According to PBEsol+DMFT at 600 K, paramagnetic, gadolinium ruthenium oxide (GdRuO3) (Cmcm) (double counting: following, bands: pbesol, kelvin: 600) has a PM-phase electronic gap within DMFT of 0.0 eV, a max. long-lived local moment m_z (DMFT, PM phase) of 0.86 μ_B and a largest instantaneous local magnetic moment along one axis from DMFT of 1.41 μ_B.